Simulation summary

According to PW91, ordered Si0.5Ge0.5 [I-4m2] has a calculated minimum vertical band gap of 0.618 eV.